Computed values

When BaCuP in I41md is calculated with r²SCAN with spin–orbit coupling, the valence-band spin splitting is 6 meV and the conduction-band spin splitting is 0.00 meV.
When YAgSnTe3 in P21/m is calculated with r²SCAN with spin–orbit coupling, the valence-band spin splitting is 0.00 meV, the k-linear spin-splitting coefficient of the valence band is 0.00 eV Å, the conduction-band spin splitting is 0.00 meV and the SOC-induced spin-splitting parameter α (conduction band) is 0.00 eV Å.
When TlAgPbF6 in P42nm is calculated with r²SCAN with spin–orbit coupling, the valence-band spin splitting is 16 meV and the conduction-band spin splitting is 100 meV.
When TlCu2BrCl2 in P21/m is calculated with r²SCAN with spin–orbit coupling, the valence-band spin splitting is 0.00 meV, the k-linear spin-splitting coefficient of the valence band is 0.00 eV Å, the conduction-band spin splitting is 0.00 meV and the SOC-induced spin-splitting parameter α (conduction band) is 0.00 eV Å.
We ran r²SCAN with spin–orbit coupling on KSO2Br in Pmmn and found that its valence-band spin splitting is 0.00 meV, its k-linear spin-splitting coefficient of the valence band is 0.00 eV Å, its conduction-band spin splitting is 0.00 meV and its SOC-induced spin-splitting parameter α (conduction band) is 0.00 eV Å.
We ran r²SCAN with spin–orbit coupling on KAuCl2 in R-3m and found that its valence-band spin splitting is 0.00 meV, its k-linear spin-splitting coefficient of the valence band is 0.00 eV Å, its conduction-band spin splitting is 0.00 meV and its SOC-induced spin-splitting parameter α (conduction band) is 0.00 eV Å.
When GaAsO3 in R3m is calculated with r²SCAN with spin–orbit coupling, the valence-band spin splitting is 0.00 meV and the conduction-band spin splitting is 0.00 meV.
When YAs3O9 in Cc is calculated with r²SCAN with spin–orbit coupling, the valence-band spin splitting is 0.00 meV and the conduction-band spin splitting is 0.00 meV.
When C46H26Cl6 in P-1 is calculated with r²SCAN with spin–orbit coupling, the valence-band spin splitting is 0.00 meV, the k-linear spin-splitting coefficient of the valence band is 0.00 eV Å, the conduction-band spin splitting is 0.00 meV and the SOC-induced spin-splitting parameter α (conduction band) is 0.00 eV Å.
When Na2TlYCl6 in R-3 is calculated with r²SCAN with spin–orbit coupling, the valence-band spin splitting is 0.00 meV, the k-linear spin-splitting coefficient of the valence band is 0.00 eV Å, the conduction-band spin splitting is 0.00 meV and the SOC-induced spin-splitting parameter α (conduction band) is 0.00 eV Å.
When Ba3Rh(BO3)3 in R-3 is calculated with r²SCAN with spin–orbit coupling, the valence-band spin splitting is 0.00 meV, the k-linear spin-splitting coefficient of the valence band is 0.00 eV Å, the conduction-band spin splitting is 0.00 meV and the SOC-induced spin-splitting parameter α (conduction band) is 0.00 eV Å.
We ran r²SCAN with spin–orbit coupling on TlCu2AsBr6 in R-3 and found that its valence-band spin splitting is 0.00 meV, its k-linear spin-splitting coefficient of the valence band is 0.00 eV Å, its conduction-band spin splitting is 0.00 meV and its SOC-induced spin-splitting parameter α (conduction band) is 0.00 eV Å.
We ran r²SCAN with spin–orbit coupling on NaAgGeF6 in P-31c and found that its valence-band spin splitting is 0.00 meV, its k-linear spin-splitting coefficient of the valence band is 0.00 eV Å, its conduction-band spin splitting is 0.00 meV and its SOC-induced spin-splitting parameter α (conduction band) is 0.00 eV Å.
When SrLa2Br8 in C2/m is calculated with r²SCAN with spin–orbit coupling, the valence-band spin splitting is 0.00 meV, the k-linear spin-splitting coefficient of the valence band is 0.00 eV Å, the conduction-band spin splitting is 0.00 meV and the SOC-induced spin-splitting parameter α (conduction band) is 0.00 eV Å.
We ran r²SCAN with spin–orbit coupling on Rb2InRhO4 in P-3m1 and found that its valence-band spin splitting is 0.00 meV, its k-linear spin-splitting coefficient of the valence band is 0.00 eV Å, its conduction-band spin splitting is 0.00 meV and its SOC-induced spin-splitting parameter α (conduction band) is 0.00 eV Å.
We ran r²SCAN with spin–orbit coupling on Rb6US6 in R-3 and found that its valence-band spin splitting is 0.00 meV, its k-linear spin-splitting coefficient of the valence band is 0.00 eV Å, its conduction-band spin splitting is 0.00 meV and its SOC-induced spin-splitting parameter α (conduction band) is 0.00 eV Å.
We ran r²SCAN with spin–orbit coupling on N2O3 in P212121 and found that its valence-band spin splitting is 1 meV and its conduction-band spin splitting is 0.00 meV.
We ran r²SCAN with spin–orbit coupling on BiAlO3 in I4/mcm and found that its valence-band spin splitting is 0.00 meV, its k-linear spin-splitting coefficient of the valence band is 0.00 eV Å, its conduction-band spin splitting is 0.00 meV and its SOC-induced spin-splitting parameter α (conduction band) is 0.00 eV Å.
When ordered Cd0.5Zn0.5Te in Cm is calculated with r²SCAN with spin–orbit coupling, the valence-band spin splitting is 0.00 meV and the conduction-band spin splitting is 0.00 meV.
When RbK2Cu3P2 in R-3m is calculated with r²SCAN with spin–orbit coupling, the valence-band spin splitting is 0.00 meV, the k-linear spin-splitting coefficient of the valence band is 0.00 eV Å, the conduction-band spin splitting is 0.00 meV and the SOC-induced spin-splitting parameter α (conduction band) is 0.00 eV Å.
When FrNH2 in P21/m is calculated with r²SCAN with spin–orbit coupling, the valence-band spin splitting is 0.00 meV, the k-linear spin-splitting coefficient of the valence band is 0.00 eV Å, the conduction-band spin splitting is 0.00 meV and the SOC-induced spin-splitting parameter α (conduction band) is 0.00 eV Å.
We ran r²SCAN with spin–orbit coupling on LiGeSbF6 in P3 and found that its valence-band spin splitting is 1 meV and its conduction-band spin splitting is 280 meV.
When Li2Cu2ThSe4 in C2/m is calculated with r²SCAN with spin–orbit coupling, the valence-band spin splitting is 0.00 meV, the k-linear spin-splitting coefficient of the valence band is 0.00 eV Å, the conduction-band spin splitting is 0.00 meV and the SOC-induced spin-splitting parameter α (conduction band) is 0.00 eV Å.
We ran r²SCAN with spin–orbit coupling on C4H10N4O2 in P-1 and found that its valence-band spin splitting is 0.00 meV, its k-linear spin-splitting coefficient of the valence band is 0.00 eV Å, its conduction-band spin splitting is 0.00 meV and its SOC-induced spin-splitting parameter α (conduction band) is 0.00 eV Å.
We ran r²SCAN with spin–orbit coupling on C28H40NiO2P2 in P-1 and found that its valence-band spin splitting is 0.00 meV, its k-linear spin-splitting coefficient of the valence band is 0.00 eV Å, its conduction-band spin splitting is 0.00 meV and its SOC-induced spin-splitting parameter α (conduction band) is 0.00 eV Å.
When ordered Sr3BiAs0.5P0.5 in P21/c is calculated with r²SCAN with spin–orbit coupling, the valence-band spin splitting is 0.00 meV, the k-linear spin-splitting coefficient of the valence band is 0.00 eV Å, the conduction-band spin splitting is 0.00 meV and the SOC-induced spin-splitting parameter α (conduction band) is 0.00 eV Å.
We ran r²SCAN with spin–orbit coupling on CdI2-type SiS2 in P-3m1 and found that its valence-band spin splitting is 0.00 meV, its k-linear spin-splitting coefficient of the valence band is 0.00 eV Å, its conduction-band spin splitting is 0.00 meV and its SOC-induced spin-splitting parameter α (conduction band) is 0.00 eV Å.
We ran r²SCAN with spin–orbit coupling on K4Au6S5 in P-62c and found that its valence-band spin splitting is 0.00 meV and its conduction-band spin splitting is 0.00 meV.
When K3MgCd2Cl9 in P-3m1 is calculated with r²SCAN with spin–orbit coupling, the valence-band spin splitting is 0.00 meV, the k-linear spin-splitting coefficient of the valence band is 0.00 eV Å, the conduction-band spin splitting is 0.00 meV and the SOC-induced spin-splitting parameter α (conduction band) is 0.00 eV Å.
We ran r²SCAN with spin–orbit coupling on SrZrSi2O7 in C2 and found that its valence-band spin splitting is 0.00 meV, its conduction-band spin splitting is 0.00 meV and its SOC-induced spin-splitting parameter α (conduction band) is 0.07 eV Å.
When C6H8IN3O2 in P-1 is calculated with r²SCAN with spin–orbit coupling, the valence-band spin splitting is 0.00 meV, the k-linear spin-splitting coefficient of the valence band is 0.00 eV Å, the conduction-band spin splitting is 0.00 meV and the SOC-induced spin-splitting parameter α (conduction band) is 0.00 eV Å.
When ordered GeTe0.5Se0.5 in R3m is calculated with r²SCAN with spin–orbit coupling, the valence-band spin splitting is 230 meV and the conduction-band spin splitting is 23 meV.